Calculated properties

We ran DFT-r2SCAN on cubic Y3GaO (Pm-3m) and found that its cell volume per atom is 20.6 Å³ per atom.
When cubic Ba2RhZnSe6 (Fm-3m) is calculated with DFT-r2SCAN, the ΔHf is -0.96 eV per atom.
We ran PET-OMAD-S (machine-learned potential) on monoclinic Cu2SiSe3 (Cm) (Cm ordering, 50% unlike pairs) and found that its ΔHf is -0.19 eV per atom.
We ran DFT-PBEsol on BiInF6 (P-3) and found that its electron effective mass is 0.78 mₑ.
When SnGe3Te4 (R-3m) is calculated with DFT (LDA) (remark: doubtful: it includes the strain energy of another functional's geometry), the ΔHf is -0.13 eV per atom.
When monoclinic C6H8Cl2N2Pd (P2/c) (under biaxial strain of -1% in the (010) plane) is calculated with r2SCAN+rVV10, the directionally averaged hole effective mass (harmonic mean) is 1.079 mₑ.
We ran DFT-r2SCAN on Mg2GeO4 (I-42d) and found that its single-crystal elastic constant C33 is 150.0 GPa, its single-crystal elastic constant C44 is 66.38 GPa and its Hill-averaged Poisson ratio is 0.326.
When RaO (P63/mmc) is calculated with DFT-HSE06, the computed minimum direct band gap is 3.481 eV, the G_VRH is 26.10 GPa, the E_Hill is 69.19 GPa, the relative energy (rocksalt phase = 0) is 14.00 meV atom⁻¹, the Hill-averaged Poisson ratio is 0.326 and the longitudinal acoustic velocity (polycrystalline average) is 3.360 km s⁻¹.
We ran DFT-PBEsol on tetragonal HfFeRhIn (P42/mmc) and found that its electronic DOS in a window of about ±0.4 eV centered on the Fermi energy is 0.558 states/eV per atom and its configurational energy (F-43m ordering taken as zero) is -0.675 meV atom⁻¹.
When rhombohedral Sc2SSe2 (R3m) is calculated with rev-vdW-DF2, the lowest zone-centre optic mode frequency (negative when imaginary) is 74.92 1/cm.
We ran DFT-r2SCAN on triclinic Ba2MnNiAs2N (P1) (magnetic ordering: UUD) (remark: doubtful) and found that its cell volume per atom is 21.9 Å³ per atom.
When an ultrathin sheet of Sn2SeTe (biaxially strained in plane by -1.2%) is calculated with r2SCAN-L, the ionization potential is 3.98 eV.
We ran PBEsol+DMFT on cubic ZrCo5 (F-43m) (uniaxially strained by -3.6% along [111], zero transverse strain) and found that its long-time d-shell moment in the paramagnet (maximum over sites) is 1.307 μ_B, its largest equal-time local magnetic moment of any d shell is 1.742 μ_B and its quasiparticle mass enhancement factor m*/mb is 2.560.
We ran DFT (LDA) on monoclinic Cs2CaCd2Te4 (C2/m) (remark: doubtful: it includes the strain energy of another functional's geometry) and found that its ΔHf is -0.96 eV per atom.
We ran RPA@r2SCAN on orthorhombic SnCu3O4 (Pmm2) (remark: doubtful: it includes the strain energy of another functional's geometry) and found that its configurational energy (I-42m ordering taken as zero) is 23.35 meV atom⁻¹.
When hexagonal ditungsten trinitride (at p = 1.5 GPa) is calculated with r2SCAN+D3(BJ)-ATM+SOC, the electronic DOS in a window of about ±0.2 eV centered on the Fermi energy is 0.364 states/eV per atom.